First-principles data

Crystal, Space group, Case, Theory, Result
ordered GaP0.6As0.4, R3m, -1% strain applied along the [0001] axis, PBEsol, elastic strain energy 1.067 meV atom⁻¹; applied uniaxial stress (σ > 0 for tension) -1.496 GPa
ordered Mg0.5Cd0.5F2, Cmmm, ε_biax = +1.5% in the (010) plane, PBE, elastic strain energy 3.517 meV atom⁻¹; mean in-plane stress σ∥ (positive = tensile) 3.142 GPa
Al11 Ga1, Amm2, +2.25% shear deformation between [010] and [001], PET-MAD-S 1.6 (machine-learned potential), elastic strain energy 0.716 meV atom⁻¹; shearing stress 0.663 GPa
vacancy-ordered double perovskite Cs2SnCl6, Fm-3m, "uniaxially strained by +2.4% along [001], zero transverse strain", LDA, elastic strain energy 1.354 meV atom⁻¹; applied uniaxial stress (σ > 0 for tension) 0.625 GPa
galena (PbS), -, -1.5% strain applied along the [001] axis, PET-OMat-S (machine-learned potential), elastic strain energy 2.461 meV atom⁻¹; applied uniaxial stress (σ > 0 for tension) -1.995 GPa
Sc3GaAlN5, I4mm, +0.75% biaxial strain in the (001) plane, PBEsol, elastic strain energy 1.379 meV atom⁻¹; mean in-plane stress σ∥ (positive = tensile) 2.979 GPa
GaVC2, P3m1, +1% biaxial strain in the (0001) plane, PBEsol, elastic strain energy 1.938 meV atom⁻¹; mean in-plane stress σ∥ (positive = tensile) 2.759 GPa
ordered In0.5Ga0.5Se, -, "two-dimensional (2D) nanosheet, uniaxial strain of +3.2% parallel to the shortest primitive vector", r²SCAN, elastic strain energy 6.177 meV atom⁻¹; 2D uniaxial stress σ (positive in tension) 1.832 N/m